First-principles data

Q: What does mBJ give for B<sub>7</sub>NP<sub>6</sub> (I-4m2) (-1.5% biaxial strain in the (001) plane)?
A: The hole conductivity effective mass (directional harmonic mean) is 0.353 m0.